Within r2SCAN, the (100) surface of yttrium iron germanide (YFe4Ge2) (P42/mnm) is found to have a work function of 4.57 eV.

lithium iron rhodium oxide (LiFe2Rh3O8) (R3m) was studied in r2SCAN+U, where its max. atomic moment equals 3.94 μB, its magnetisation μ0M equals 0.00 T and its energy of the lowest non-ferromagnetic order relative to the ferromagnetic state equals -73 meV per magnetic atom.

Within r2SCAN, tantalum iron boride (TaFeB) (P-62m) is found to have a compression modulus of 264 GPa.

Hf3CuGa3 (C2/m) was studied in r2SCAN, where its magnetic moment per atom equals 0.00 μB/atom.

The (101) surface of MnNiAs (Pnma) was studied in r2SCAN, where its γ_surf equals 1.04 J/m2.

the Sc-Ni-Pb compound Sc4Ni3Pb4 (R3) was studied in PBEsol+DMFT at 600 K with a fixed double counting, paramagnetic, where its charge gap of the paramagnetic DMFT solution equals 0.0 eV, its DMFT mass enhancement 1/Z equals 1.06, its linear specific-heat coefficient γ (DMFT, per f.u.) equals 18.0 mJ/(mol K²), its maximum instantaneous local moment along a single axis (DMFT) equals 0.99 μB and its maximum persistent local magnetic moment along one axis in the paramagnetic state (DMFT) equals 0.00 μB.

Within r2SCAN, the (111) surface of Rh-Pt compound RhPt3 (I4/mmm) is found to have a γ_surf of 1.99 J/m2.

chromium zirconium nitride (CrZrN2) (Pnma) (double counting: following, bands: r2scan, kelvin: 600) was studied in r2SCAN+DMFT at 600 K, paramagnetic, where its charge gap of the paramagnetic DMFT solution equals 0.0 eV, its maximum persistent local magnetic moment along one axis in the paramagnetic state (DMFT) equals 1.30 μB and its maximum instantaneous local moment along a single axis (DMFT) equals 2.261 μB.

Within G₀W₀@r2SCAN, Tl2S3 (thallic sulfide) (Cc) is found to have a smallest direct quasiparticle gap from G0W0 on top of r2SCAN of 1.99 eV and a minimum direct gap minus fundamental gap from G0W0 on top of r2SCAN of 0.00 eV.

nickel vanadium oxide (Ni2V4O9) (C2/c) was studied in r2SCAN+U+rVV10, where its compression modulus equals 205 GPa.

Within r2SCAN, the (110) surface of Mn-Fe-Ga compound MnFeGa2 (P4/mmm) is found to have a work function of 4.48 eV.

Within r2SCAN, antiperovskite lithium oxybromide is found to have a compression modulus of 53 GPa.